Task: estimate the r2SCAN+U result for VMnBr6 (#148).
Answer: volume 26.8 Å³/atom